First-principles data

crystal, system, theory, remark, result
1 ML H(fcc)/Ru(0001), "surface Ru atom (bonded to 2 H and 9 Ru; level with the adsorbate-free surface's top heavy atom) beside reacted Sn(NMe2)4 (split into C6H18N3Sn (on Ru) and C2H7N (with H from the slab, with no bond to the surface)), areal coverage of 0.99 per square nanometer", PBEsol ΔSCF on r2SCAN+rVV10 geometries, "its lab check passed, but had no case like this; other products may be lower", "Ru 3d5/2 binding energy (referenced to the Fermi level, calibrated to one measured line) 279.71 eV; Ru 3d5/2 relative binding energy (substrate line set to zero) -0.29 eV"
clean RuAl(110), "surface Ru atom (bonded to H, 6 Al and 4 Ru; 0.1 Å above the adsorbate-free surface's top heavy atom) beside intact adsorbed Pt(MeCp)Me3, areal coverage of 1.00 per square nanometer", r2SCAN ΔSCF on r2SCAN+rVV10 geometries, "its lab check passed, but had no case like this; partly dissociated, with a bond stretched by over 18%; its calibration, in a metal, may not carry over; at best metastable, as a reacted form is lower", "Ru 3d5/2 binding energy (referenced to the Fermi level, calibrated to one measured line) 278.54 eV"